Simulation summary

CaBiF₆ (P4₂/m)
functional: GGA-PBEsol
total magnetic moment per atom: 0.0 Bohr magnetons per atom

RbAlSe₂ (I4̄m2)
functional: r2SCAN+rVV10
total magnetic moment per atom: 0.0 Bohr magnetons per atom

Li7Lu8AgO16 (Cm)
functional: HSE
total magnetic moment per atom: 0.0 Bohr magnetons per atom

Li₂AlO₂F (P3̄m1)
functional: r²SCAN
total magnetic moment per atom: 0.0 Bohr magnetons per atom

PbLu₂F₈ (P2₁/m)
functional: HSE
total magnetic moment per atom: 0.0 Bohr magnetons per atom

PdBF₅ (Imm2)
functional: r²SCAN
total magnetic moment per atom: 0.0 Bohr magnetons per atom

GdOs₃B (P6₃/mmc)
functional: r²SCAN
total magnetic moment per atom: 1.3 Bohr magnetons per atom

rock-salt RbH (Fm-3m)
functional: GGA-PBE
total magnetic moment per atom: 0.0 Bohr magnetons per atom

Fe(OH)F₂ (I4₁/amd)
functional: r2SCAN+U
total magnetic moment per atom: 0.0 Bohr magnetons per atom

KNaAl₂S₄ (I4̄)
functional: HSEsol
total magnetic moment per atom: 0.0 Bohr magnetons per atom

Zn(OH)₂·H₂O (Pc)
functional: r2SCAN+rVV10
total magnetic moment per atom: 0.0 Bohr magnetons per atom

AgTe2I (P21/c)
functional: r2SCAN+rVV10
total magnetic moment per atom: 0.0 Bohr magnetons per atom